Calculated properties

We ran r2SCAN+D4 on ZnC$_{4}$N$_{2}$H$_{14}$Cl$_{4}$ [P2$_{1}$/c] and found that its total magnetic moment per atom is 0.00 Bohr magnetons per atom.
We ran r2SCAN meta-GGA on ReBe$_{8}$Sn$_{3}$Si$_{4}$P$_{16}$ [I$\bar{4}$] and found that its total magnetic moment per atom is 0.00 Bohr magnetons per atom.
When Tb$_{5}$Cu$_{2}$Bi [I4/mcm] is calculated with r2SCAN meta-GGA (remark: 4f moments left out), the total magnetic moment per atom is 0.00 Bohr magnetons per atom.
We ran r2SCAN+rVV10 on ReGa$_{3}$ [P4$_{2}$/mnm] and found that its total magnetic moment per atom is 0.00 Bohr magnetons per atom.